Computed values

Calculations on a sheet of HfTaTe4 in P2/m (1 layer) with r2SCAN+rVV10 yield a density of states within about 0.2 eV of the Fermi energy of 0.464 states/eV per atom.